Task: estimate the r²SCAN+rVV10 result for PtBaP2O7 (C2/c, no. 15).
Answer: rigidity modulus 21 GPa and Young's modulus (Y) 53 GPa

Q: What does r²SCAN+U give for VBO4 (I-4, no. 82)?
A: The rigidity modulus is 25 GPa and the Young's modulus (Y) is 53 GPa.